At the r2SCAN+rVV10 level, ordered RbNa0.5Li0.5Se (Ibam, no. 72) shows an energy above hull of 10 meV/atom, a cohesive energy of 2.98 eV/atom and a density of 3.52 g/cm³.